r²SCAN+rVV10 run on clean, dimerized Si₀.₅Ge₀.₅(100) with p(2x2) dimer buckling, surface Ge atom (bonded to Si and 2 Ge, and to Mo of the adsorbate; 0.5 Å below the adsorbate-free surface's top heavy atom) beside reacted Mo(CO)6 (split into C5MoO5 (on Ge and Si) and CO (on Si)), adsorbed at an areal density of 0.82/nm² (remark: one random arrangement of the alloy; other products may be lower) finished: bonded Ge–Si distance = 2.34 Å, d_min(Ge–Ge) = 2.44 Å, d_max(Ge–Ge) = 2.45 Å, Ge–Mo(ads) bond length = 2.75 Å